Calculated properties

The Sb_Mg defect in CdMg2Te5Zn2 (I-4m2, #119) (substitution level 1/6) was studied in PBEsol+D3, where its net μ_spin per cell equals 1 μB and its maximum spin magnetic moment on a single atom equals 0.512 μB.
AuV (P21/m, #11) was studied in WC, where its density of states within about 0.2 eV of the Fermi energy equals 0.841 states/eV per atom and its ⟨v_F⟩ equals 3.036 10⁵ m/s.
Within DFT-r2SCAN, Cd substituting for Mg in MgRhZn (I4mm) (1 in 9) is found to have a density of states within about 0.4 eV of the Fermi energy of 0.272 states/eV per atom.
The Al_Pt defect in AsLaPt (P63/mmc, #194) (substitution level 1/8) was studied in AM05, where its density of states within about 0.4 eV of the Fermi energy equals 0.514 states/eV per atom.
Within DFT (LDA), the GaNZr2 (11-20) surface (R3m, #160) (film thickness 4.8 Å) is found to have a WF of 3.55 eV.
A (100)-cut slab of CaIn2Pd4 (slab thickness of about 8 Å, indexed in the ordered cell, In atoms nearest the surface replaced with Tl) was studied in EV93, where its WF equals 3.52 eV.
The Ag_Au defect in Au2MnPd9 (P4/mmm, #123) (substitution level 1/4) was studied in DFT-HSE06 (remark: doubtful), where its net μ_spin per cell equals 13.68 μB.
The As_Te defect (site 2 of 3) in monoclinic TaTe2 (C2/m, #12) (substitution level 1/18) was studied in rVV10 (remark: doubtful: the cells may differ in a second way, such as a distortion that only some of them made, so their differences needn't come from the stated change), where its substitutional energy equals 0.35 eV.
AgGe2La2Pd (P-6m2, #187) was studied in DFT-PBEsol, where its density of states within about 0.4 eV of the Fermi energy equals 0.712 states/eV per atom.
Within DFT-PBEsol, Ag7Cr (Fm-3m, #225) is found to have a density of states within about 0.4 eV of the Fermi energy of 0.306 states/eV per atom, an electron spin polarization in an energy window around E_F of -9.19 % and a maximum spin magnetic moment on a single atom of 3.915 μB.
The La_Sc defect (site 1 of 3) in MnS6Sc3 (R3, #146) (substitution level 1/9) was studied in DFT-r2SCAN, where its density of states within about 0.4 eV of the Fermi energy equals 0.252 states/eV per atom, its electron spin polarization in an energy window around E_F equals 99.01 %, its net μ_spin per cell equals 12 μB and its maximum spin magnetic moment on a single atom equals 4.188 μB.
SrAgAl3Ga3 (P4mm) was studied in DFT-HSE06, where its volume per atom equals 20.6 Å³/atom.
The As_Ni[0] defect in AsCaNi2Si (I4mm, #107) (25-atom supercell) was studied in DFT-r2SCAN, where its mean outward NN displacement Δr around the defect equals 0.215 Å and its largest atomic shift in the host crystal equals 0.220 Å.
Within DFT-PBEsol, the Bi_Te defect in F3KOTe (P21, #4) (substitution level 1/4) is found to have a net μ_spin per cell of 1 μB and a maximum spin magnetic moment on a single atom of 0.835 μB.
Within DFT-r2SCAN, the v_Sc[0] defect in IrNiScTi (F-43m, #216) (32-atom supercell) (remark: doubtful: the cell may not be fully relaxed) is found to have a mean outward NN displacement Δr around the defect of -0.236 Å and a largest atomic shift in the host crystal of 0.473 Å.
Within DFT-r2SCAN, AsP5Sr3Tl6 (Cm, #8) is found to have a mean As–neighbor distance (3 nearest neighbors) of 2.778 Å and a mean P–neighbor distance (3 nearest neighbors) of 2.715 Å.
A 2D sheet of HfPtSe6Zr (Cm, #8) (1L nanosheet) was studied in r2SCAN+rVV10, where its conduction band minimum below the vacuum level equals 4.73 eV.
Within BLYP+D3, the As2Ga3InP2 (010) surface (Cm, #8) (film thickness 10.0 Å) is found to have a conduction band minimum below the vacuum level of 3.66 eV.
Within rev-vdW-DF2, Hf2IrTa (P4/mmm, #123) is found to have a density of states within about 0.4 eV of the Fermi energy of 0.840 states/eV per atom.
The La_i[0] defect in La2Pd9Zr (P4/mmm, #123) (24-atom cell, chemical potentials of the pure elements) was studied in SG4, where its energy of formation equals 5.32 eV.
the Ag3Au4Sn2 (100) surface (C2/m, #12) (film thickness 4.4 Å) was studied in DFT-PBEsol, where its WF equals 4.15 eV.
Within SCAN, the Mg_i[0] defect in AuMg3N (Pm-3m, #221) (40-atom cell, chemical potentials of the pure elements) (remark: doubtful: it includes the strain energy of another functional's geometry) is found to have an energy of formation of 2.36 eV.
Within DFT-r2SCAN, the v_Hf[0] defect (site 1 of 3) in Hf3NbO10Ti2 (Cm, #8) (48-atom cell, chemical potentials of the pure elements) (remark: doubtful) is found to have an energy of formation of 2.29 eV.
Within PET-OMat-S (machine-learned potential), the Si_Cu[0] defect in CuSiTb (P63/mmc, #194) (24-atom cell, chemical potentials of the pure elements) is found to have an energy of formation of -0.20 eV.